{"formula": "WCoGe", "sg": "P31m", "case": "As-on-Ge substitution (As(Ge)) (9-fold site), 1 of 9 replaced", "xc": "PBEsol", "substitution energy [eV]": -0.4}
{"formula": "A15 Ta3Au", "sg": "Pm-3n", "case": "Hf-on-Ta substitution (Hf(Ta)), 1 of 24 replaced", "xc": "SCAN+rVV10", "remark": "doubtful: it includes the strain energy of another functional's geometry", "substitution energy [eV]": -0.5}
{"formula": "2H-tin(IV) sulfide", "case": "As-on-S substitution (As(S)), 1 of 18 replaced", "xc": "SevenNet-0+D3(BJ) (machine-learned potential)", "substitution energy [eV]": 1.1}
{"formula": "Pt12InSn3", "sg": "P4/mmm", "case": "Al-on-Pt substitution (Al(Pt)) (site 1 of 5), 1 of 24 replaced", "xc": "PET-OMat-S (machine-learned potential)", "substitution energy [eV]": -0.8}
{"formula": "Ba2ZrSnO6", "sg": "Fm-3m", "case": "P-on-O substitution (P(O)), 1 of 24 replaced", "xc": "PBEsol", "substitution energy [eV]": 7.6}
{"formula": "B1 ScS", "case": "sodium at the scandium position, 1-in-16 replacement", "xc": "PBEsol", "substitution energy [eV]": 0.9}
{"formula": "Na2LaO6I", "sg": "R-3", "case": "F-on-O substitution (F(O)), 1 of 18 replaced", "xc": "r2SCAN", "substitution energy [eV]": -1.0}
{"formula": "Cu2CdGeSe2Te2", "sg": "Fmm2", "case": "Br-on-Te substitution (Br(Te)), 1 of 8 replaced", "xc": "PBEsol", "substitution energy [eV]": -0.1}
{"formula": "Au5Ag5Al2", "sg": "C2/m", "case": "Ni-on-Al substitution (Ni(Al)), 1 of 6 replaced", "xc": "r2SCAN", "remark": "doubtful", "substitution energy [eV]": 1.0}
{"formula": "Sb2Se2Te", "sg": "R3m", "case": "Fe-on-Sb substitution (Fe(Sb)) (next to 3 Se and 3 Te), 1 of 14 replaced", "xc": "rVV10", "substitution energy [eV]": 1.1}
{"formula": "Zr3CN", "sg": "R3m", "case": "Mo substituting for Zr (next to 3 N), 1 in 21", "xc": "PBEsol", "substitution energy [eV]": 1.8}
{"formula": "delafossite copper indium oxide", "case": "Ga-on-In substitution (Ga(In)), 1 of 7 replaced", "xc": "PBEsol", "substitution energy [eV]": -0.6}
{"formula": "AgIn6Au5Sn3", "sg": "P1", "case": "Ga substituting for In (site 1 of 6), 1 in 12", "xc": "PET-OMat-S (machine-learned potential)", "substitution energy [eV]": 0.1}
{"formula": "RbKAuSb", "sg": "Amm2", "case": "Sn-on-Sb substitution (Sn(Sb)) (10-fold site), 1 of 8 replaced", "xc": "HSE06", "substitution energy [eV]": 1.4}
{"formula": "Mg2SiO4 (dimagnesium silicate)", "sg": "Cmc21", "case": "Cd-on-Mg substitution (Cd(Mg)) (4-fold site), 1 of 20 replaced", "xc": "r2SCAN", "remark": "doubtful: the cell isn't fully relaxed", "substitution energy [eV]": 4.0}
{"formula": "Heusler TiCo2Al", "sg": "Fm-3m", "case": "Ge substituting for Al, 1 in 8", "xc": "PET-OMat-S (machine-learned potential)", "substitution energy [eV]": 0.4}